| formula | space group | theory | remark | net magnetization [μB/atom] |
|---|---|---|---|---|
| V3Ru2Au2 | I4/mmm | r2SCAN meta-GGA | - | 0.0 |
| CsNbTeO6 | Ima2 | r2SCAN meta-GGA | - | 0.0 |
| Bi8PdO8Br12 | C2/m, #12 | r2SCAN+rVV10 | - | 0.0 |
| CsSc2PaS4 | P-6m2, #187 | r2SCAN meta-GGA | the magnetic order is undecided | 0.0 |
| copper bismuth oxide (Bi2CuO4) | P4_2/mbc, #135 | r2SCAN meta-GGA | - | 0.0 |
| Cu6AuO8 | Immm | r2SCAN meta-GGA | - | 0.1 |
| BiMg7AlTe7 | R3m, #160 | r2SCAN+rVV10 | - | 0.0 |
| MgIrSn | Fddd, #70 | r2SCAN meta-GGA | - | 0.0 |
| KHf2S4 | Pmmn, #59 | r2SCAN meta-GGA | - | 0.0 |
| Sr2La3In2TaO12 | P2_1/c, #14 | r2SCAN meta-GGA | - | 0.0 |
| Pd4Ag3Hg | R-3m, #166 | r2SCAN meta-GGA | - | 0.0 |
| K2Ba2(O2)3 | C2/m | HSEsol | - | 0.0 |